First-principles data

We ran r2SCAN+rVV10 on tetragonal PbTl4Se3 (P4/ncc) and found that its effective mass of conduction electrons within the a–b plane is 0.28 mₑ and its effective electron mass in the c direction is 0.11 mₑ.
We ran DFT (r2SCAN) on monoclinic CuLi2O2F (C2/m) and found that its electron effective mass me* along the b direction is 0.72 mₑ and its electron m* at 2° relative to the a axis is 16 mₑ.
We ran r2SCAN+rVV10 on rhombohedral TmDy3S6 (R-3) and found that its effective mass of conduction electrons within the a–b plane is 2.6 mₑ and its effective electron mass in the c direction is 0.99 mₑ.
We ran DFT (r2SCAN) on monoclinic Mo4ThCs4O16 (P2/c) and found that its electron effective mass me* along the b direction is 4.8 mₑ and its effective electron mass in the c direction is 15 mₑ.